Task: estimate the rev-vdW-DF2 result for HfHCpCl adsorbed on Hf/N-terminated HfN(100).
Answer: d_max(C-C) within the adsorbate 1.45 Å, Hf-Cl bond length of the adsorbed species 2.49 Å and Hf-H bond length of the adsorbed species 1.94 Å